Computed values

We ran PBEsol on LuLaRb$_2$Te$_4$ (space group P2/m) and found that its volume is 37.3 Å³/atom.